First-principles data

When In3ScAl2Sb6 in Pmm2 is calculated with HISS, the calculated VBM–CBM gap is 1.3 eV.
We ran DFT-r2SCAN on Al3NAs2 in I-4m2 (at 4 GPa) and found that its unit-cell parameter a is 3.691 Å, its cell length c is 15.02 Å, its ρ_calc is 3.972 g/cm3, its mean NN distance is 2.185 Å, its minimum distance from N to its nearest neighbors is 2.009 Å and its distance from nitrogen to the furthest atom in its first coordination sphere is 2.009 Å.